Calculated properties

When gaseous AlMe(OH) (name: hydroxo(methyl)aluminium) is calculated with binary-encounter-Bethe (BEB) theory on Hartree-Fock orbitals with an ωB97M-V threshold (remark: this method missed its lab check), the peak total electron-impact ionization cross section is 8.00 Å². We ran ωB97X-D3(BJ) on the gas-phase insertion TaH3Cp2 + SiH2 → TaH2(SiH3)Cp2 and found that its Hirshfeld charge on the Ta in the product is 0.25 e and its Hirshfeld charge on the Si in the product is 0.08 e. When a Zn atom (with a share of the trapped electrons; neighbours O at 1.91, 2.01 and 2.07 Å; nearest metal In at 2.54 Å; 3.07 Å from the defect) at interstitial H (charge -1; as a hydroxyl; nearest metals Zn at 2.3 Å, Zn at 2.4 Å, Zn at 2.5 Å, Zn at 2.6 Å and In at 2.8 Å) in amorphous In-Ga-Zn oxide (In:Ga:Zn = 2:1:3) is calculated with HSE06 ΔSCF on r2SCAN geometries (remark: not checked against measurements; a learned potential made the glass; metals trap two of the electrons, and in HSE06 such forms are almost never as stable as charge +1; includes a lasting rearrangement of the glass; without the cell's charged background, about 0.2 eV higher per unit of positive charge), the core-level Zn 2p binding-energy shift (relative to its element's mean in the defect-free film) is -0.07 eV. When an In atom (bonded to 4 O; 3.41 Å from the defect) at interstitial H (charge -1; as H on metal; nearest metals In at 1.7 Å, Ga at 2.6 Å, In at 2.8 Å, In at 3.0 Å and In at 3.4 Å) in amorphous indium gallium oxide with an atomic In:Ga ratio of 2:1 is calculated with DFT-r2SCAN (remark: not checked against measurements; a learned potential made the glass; usually not the lowest form at this charge; includes a lasting rearrangement of the glass; without the cell's charged background, about 0.2 eV higher per unit of positive charge; with the core hole its sign may differ), the initial-state In 1s binding-energy shift (relative to its element's mean in the defect-free film) is 0.32 eV and the initial-state In 1s binding-energy shift (relative to the same atom without the defect) is 0.15 eV. We ran LC-ωPBE-D3(BJ)/SMD//B3LYP-D4 on the aqueous oxidation of the Ge-Si bond of GeH(OH)2-SiH3 (a cluster model of SiGe) by H2O2 with HF (3 further explicit waters, etchant at 1 mol/L, its parts already together, an alternative to the lowest path found, multistep oxidation) (remark: this method missed its lab check; ωB97M-V's barriers for Ge and SiGe are far above those from measured etch rates) and found that its Gibbs energy barrier at 25 °C (largest rise from the reactants or any minimum reached first) is 122.2 kJ/mol. We ran r2SCAN+rVV10 on Ge(100)-(2×1) with one OH and one H on each dimer, all OH on the same side of the dimer row, after replacing 1.6 OH per nm² by Cl (1.28 nm² supercell) (remark: this method missed its lab check on level shifts) and found that its shift of the vacuum level from the unmodified surface (against the potential deep in the slab) is 0.59 eV. When an interstitial Mn atom in alpha-GeSe (Pnma, no. 62) is calculated with r2SCAN+rVV10 (remark: a lower state may be missing), the unpaired electrons (charge +2) is 5, the unpaired electrons (charge 0) is 5 and the unpaired electrons (charge -1) is 4. When the reaction NiCl2(NH3)2* + 2 H* (on O) → Ni vacancy holding 2 H + NiCl2(NH3)2(g) at a top Ni atom (originally bonded to 5 O) on pristine NiO(100) surface (1.38 nm² supercell) is calculated with HSE06-D3(BJ)//r2SCAN+rVV10 (remark: not checked against measurements; another spin state is close in energy), the desorption energy of the etch product is 2.65 eV. When a C atom (in C8H12Pt; bonded to 2 H and C, and to Si of the surface) of reacted Pt(MeCp)Me3 (split into C9H15Pt (on N and Si) and H (on N)) on pristine β-Si₃N₄(0001) (at a coverage of 0.67/nm²) is calculated with r2SCAN on r2SCAN+rVV10 geometries (remark: the surface is metastable, as it has a lower form; other products may be lower), the Bader charge of C (ground state) is -0.62 e, the Bader charge of C (with the core hole, counting its charge) is -1.39 e and the adsorbate's gain of Bader electrons with the core hole (which overstates the charge transfer) is 0.26. We ran RPBE on WC (P6̄m2, no. 187) (WC prototype, fully relaxed shear in the (112̄2)[112̄3̄] slip system) (remark: not checked against measurements) and found that its engineering shear strain at the peak stress is 28 %. We ran optB88-vdW//rev-vdW-DF2 on the elementary step Si₃H₈(ads) + Br(ads) → SiH₃SiH₂SiH₂(ads) + HBr(ads) on tetragonal MoSi₂(112) (Si termination) precovered with 6.5 Br nm⁻² (supercell area of 1.24 nm²) (remark: the same calculation in rev-vdW-DF2 missed its lab check on clean surfaces' barriers; the layer has a lower arrangement that the search missed; the barrier may be too high, as the path starts above the reactants' lowest state; the surface itself rearranges; the layer rearranges into a higher form than its reference, and a lower one may exist) and found that its energy of the transition state less that on the clean surface, both relative to the gas is 1.74 eV. We ran HSE06 on r2SCAN geometries on an O atom (bonded to 1 In and 3 Ga; 2.72 Å from the defect) at an O vacancy holding two H (charge +2; as one H on metal and a hydroxyl; the missing O was bonded to 3 Ga; nearest metals Ga at 1.8 Å, Ga at 2.3 Å, Ga at 2.7 Å, Ga at 3.0 Å and Ga at 3.0 Å) in amorphous indium gallium oxide with an atomic In:Ga ratio of 1:2 (remark: such values missed their lab check; a learned potential made the glass) and found that its quadrupole coupling C_Q of ¹⁷O is 3.66 MHz. When a shorted capacitor of wurtzite Al0.67Sc0.33N (0001) between Mo(110) electrodes (8 cation planes thick, ordered alloy with zigzag chains of the rarer cation, bcc Mo strained to fit the film, abrupt single-domain model, with 1/3 N removed for each outermost cation at its top interface) is calculated with r2SCAN+rVV10 (remark: not checked against measurements; such voltages were far off in lab checks, mostly with the wrong sign), the built-in voltage (top electron barrier minus bottom, at zero displacement field) is -0.33 V. We ran DFT (LDA) on polar orthorhombic (Pca21) Hf0.5Zr0.5O2 with Sr on 6.25% of the cation sites and compensating vacancies on 3.12% of the O sites ((001) film at +2% biaxial strain, one quasi-random Hf15Zr15Sr2O62 cell, uniform polarization reversal with oxygen crossing the cation planes, through Pbcm) (remark: not checked against measurements) and found that its switching barrier is 127.9 meV per formula unit, its energy of the reversed state relative to the start, with the dopants left in place is 0.6 meV per formula unit and its spontaneous polarization (half the charge switched along c) is 63.6 μC/cm². We ran DFT-HSE06 on ZrO₂:(Ga,V) in the polar Pca2₁ phase, on 3.12% and 3.12% of cation sites respectively (σ = 0, single SQS configuration, Zr₃₀GaVO₆₄) (remark: not checked against measurements) and found that its lattice constant a is 5.297 Å, its lattice constant b is 5.043 Å and its lattice constant c is 5.073 Å. We ran RPBE on Mg at the Ru/TiN coincidence phase boundary, (0001) plane of Ru against the Ti-terminated (111) plane of TiN (1 solute per 1.01 nm², 16:13 surface unit cell match, twist angle 13.9°, TiN strain 0.3% and 0.3%) (remark: the same calculation in r2SCAN missed its lab check; an idealized interface, with no sites tried inside the TiN; the conductor would break within itself first) and found that its Rice-Wang change in the work of separation per solute atom (negative if embrittling) (solute on the Ru fracture surface) is -1.28 eV. When an intact Si–Si bond near the interface between SiO₂ and relaxed Si₀.₅Ge₀.₅(001) (0.5 Å into the Si0.5Ge0.5 from interface 1, at a site bonded to 1 Ge + 1 O + 2 Si) is calculated with DFT-r2SCAN (remark: one site in one model; shallow levels aren't counted), the stable charge across the gap of Si0.5Ge0.5 is 0.00 e. When the transition state of the gas-phase abstraction Ir(acac)(cod) + CH3 → Ir(CH3C(O)CHC(CH2)O)(cod) + CH4 (doublet path; acac: acetylacetonate, cod: 1,5-cyclooctadiene) is calculated with ωB97X-D3(BJ), the C-H distance (breaking bond) is 1.29 Å, the C-H Mayer bond order (breaking bond) is 0.56, the C-H distance (forming bond) is 1.40 Å and the C-H Mayer bond order (forming bond) is 0.49. We ran LAK on r2SCAN geometries on a Zn atom (bonded to 3 O and 1 H; to 4 O without the defect; 1.69 Å from the defect) at an O vacancy holding two H (charge 0; as two H on metals; the missing O was bonded to 1 Ga and 3 Zn; nearest metals Ga at 1.7 Å, Zn at 2.2 Å, Zn at 2.4 Å, Zn at 2.5 Å and Zn at 3.3 Å) in amorphous gallium zinc oxide with an atomic Ga:Zn ratio of 1:2 (remark: such values missed their lab check; a learned potential made the glass; includes a lasting rearrangement of the glass) and found that its quadrupole coupling C_Q of ⁶⁷Zn is -19.6 MHz. When an O atom (bonded to C, and to Ga of the surface; accepting an H bond from O) of intact adsorbed acetylacetone (enol) on pristine In₀.₅Ga₀.₅As(110) (at a coverage of 0.69/nm²) is calculated with r2SCAN ΔSCF on r2SCAN+rVV10 geometries (remark: not checked against measurements; the alloy is an ordered stand-in), the initial-state part of the O 1s shift (relative to O bonded to C in gaseous Hacac) is 2.18 eV. When the oxygen vacancy complexed with nitrogen in the vicinity of the interface of amorphous Al₂O₃ with bixbyite-type In₂O₃(001) (1.2 Å deep in a-Al₂O₃, measured from interface 1) is calculated with HISS (remark: one site in one model; a lower structure may be missing; includes a wider rearrangement of the stack; not checked against measurements), the passivation reaction energy (negative if exothermic) exchanging atoms with N2 molecules (Fermi level at mid-gap of bixbyite In2O3) is 2.28 eV and the passivation reaction energy (negative if exothermic) from NH3, releasing 3/2 H2 (Fermi level at mid-gap of bixbyite In2O3) is 3.50 eV. We ran ωB97X-D3(BJ) on the transition state of the gas-phase reaction MoH2Cp2 + Si(OCH3)(OSiH3)3 → MoH(OSi(OSiH3)3)Cp2 + CH4 (singlet path, step 2 of 2; second reactant: a molecular model of a methoxy group; surface modeled: silica) and found that its Mo-H distance (bond that the reaction breaks) is 2.25 Å, its Mo-H Mayer bond order (bond that the reaction breaks) is 0.11, its C-O distance (bond that the reaction breaks) is 3.03 Å, its C-O Mayer bond order (bond that the reaction breaks) is 0.00, its Mo-O distance (bond that the reaction forms) is 3.12 Å and its Mo-O Mayer bond order (bond that the reaction forms) is 0.12. When a vacant Zn site adjacent to a substitutional N impurity at the O site in wurtzite ZnO (P6₃mc, no. 186) (total spin moment of 2 μB in the +1 charge state and 1 μB in the 0 charge state, with a metastable structure in the +1 charge state) is calculated with DFT-HSE06 (remark: one charge is never the lowest (negative U); such energies were too low in their lab check), the vertical photoionization energy (electron release from charge 0) is 1.95 eV and the vertical emission energy if radiative (hole capture at charge 0) is 0.60 eV. We ran DLPNO-CCSD(T)/CBS//B3LYP-D4 plus ωB97M-V/SMD solvation on the aqueous oxidation of the Si-C bond of Si(OH)F2-CH2SiH3 (a cluster model of SiC or SiCO) by HO2⁻ (3 further explicit waters, etchant at 1 mol/L, multistep oxidation) (remark: this method missed its lab check) and found that its Gibbs energy of the reactant complex relative to the separated reactants (25 °C) is -24.1 kJ/mol, its Gibbs energy of the first transition state relative to the separated reactants (Si-O forms, 25 °C) is 15.0 kJ/mol, its Gibbs energy of the intermediate relative to the separated reactants (adduct, 25 °C) is -17.7 kJ/mol, its Gibbs energy of the second transition state relative to the separated reactants (C-O forms, Si-C breaks and O-O breaks, 25 °C) is 67.6 kJ/mol and its Gibbs energy of the product complex relative to the separated reactants (25 °C) is -352.8 kJ/mol. We ran harmonic transition-state theory on RPBE//rev-vdW-DF2 on the reaction Ru(cymene)(chd)* → Ru(chd)* + cymene* on Ru(10-11) (chd: 1,3-cyclohexadiene, cymene: p-cymene) (remark: the program warned about an electronic state; the path may rise further; only an estimate, as no saddle converged; the reactant is unbound in this method, so this means little) and found that its log10 of the forward rate constant in s⁻¹ (200 °C) is 2.0, its log10 of the forward rate constant in s⁻¹ (300 °C) is 3.9 and its log10 of the forward rate constant in s⁻¹ (400 °C) is 5.2. We ran r2SCAN+rVV10 + harmonic transition-state theory on rescaled rev-vdW-DF2 geometries and vibrations on outward diffusion of F at the Al/Rh-terminated RhAl(110) surface (the most weakly bound atom of an adsorbed layer of 10.6 F atoms/nm² (8 per cell), with the others left on the surface, from its most stable site 2.15 to 4.3 Å deep to that on the surface) (remark: not checked against measurements; the layer reconstructs the surface, and other reconstructions may be lower; metastable, as a structure with a displaced host atom lies over 1 eV lower) and found that its log10 of the rate constant in s⁻¹ (200 °C) is 11.1, its log10 of the rate constant in s⁻¹ (300 °C) is 11.3 and its log10 of the rate constant in s⁻¹ (400 °C) is 11.5. When HfCp2Cl2 adsorbed on Hf/N-terminated HfN(100) is calculated with RPBE//rev-vdW-DF2 (remark: the same calculation in rev-vdW-DF2 missed its lab check), the adsorption energy (negative if bound) is -0.60 eV and the formation energy (against Hf(s), CH4(g), HCl(g) and H2(g)) is 7.87 eV. When the reaction Al(EtCp)Cl* → AlCl* + (EtCp)* on Al-terminated NiAl(100) is calculated with RPBE//rev-vdW-DF2 (remark: this method puts whole depositions too far uphill; an adsorbate's ring lies on the surface, and has nearly left its metal), the reaction energy (each species adsorbed separately) is -1.38 eV. When a vacant N site adjacent to a substitutional Ge impurity at the Al site in wurtzite AlN (P6₃mc, no. 186) (charge -3, spin 1/2, about Cs symmetry, nucleus: N with 3 Al at 1.79 to 1.81 Å, 2.72 Å from the atom with the most spin, mean of 2 alike) is calculated with r2SCAN on HSE06 geometries (remark: in a test radical the isotropic part was over 25% off the all-electron value), the isotropic ¹⁴N hyperfine coupling a is 25.6 MHz and the axial ¹⁴N hyperfine coupling b (A∥ = a + 2b) is 4.88 MHz. We ran harmonic transition-state theory on RPBE//rev-vdW-DF2 on SiHI₃* dissociation to SiI₃* + H* over Si-terminated HfSi(210) (lattice constants b < c < a) (remark: it probably has a faster way to split; only an estimate, as no saddle converged; further bonds break past the saddle) and found that its log10 of the reaction probability per collision from the gas (300 °C) is -3.2. We ran HISS on V_O+NH near the interface of amorphous Al₂O₃ on amorphous SiO₂ (0.6 Å deep in a-Al₂O₃, measured from interface 1) (remark: one site in one model; a lower structure may be missing; not checked against measurements) and found that its passivation reaction energy (negative if exothermic) exchanging atoms with N2 molecules and H2 molecules (Fermi level at mid-gap of amorphous Al2O3) is -2.59 eV and its passivation reaction energy (negative if exothermic) from NH3, releasing H2 (Fermi level at mid-gap of amorphous Al2O3) is -1.36 eV. When an interstitial Ar atom in TiSi (Pnma, no. 62) (energetically preferred site, Ar surrounded by 3 Ti and 1 Si, off-site Si host atoms, with respect to gas-phase Ar) is calculated with DFT-r2SCAN (remark: not checked against measurements; the small cell strains the interstitial, raising its energy), the solution energy (without zero-point energy) is 10.34 eV and the solution energy (with zero-point energy) is 10.40 eV.